DFT results

gas-phase dissociative ionization e⁻ + TiMeCl2 → TiMeCl + Cl⁺ + 2 e⁻ by ωB97M-V//ωB97X-D3(BJ) (remark: not checked against measurements) → thermochemical threshold energy at 0 K 17.71 eV
As⁺ + NH2⁻ ion-pair channel in electron collisions with gas-phase As(NH2) by PBE0-D3(BJ)//ωB97X-D3(BJ) (remark: not checked against measurements; a ground state's spin is unsure; an atom's spin-orbit lowering may be too small) → thermochemical threshold energy at 0 K 11.92 eV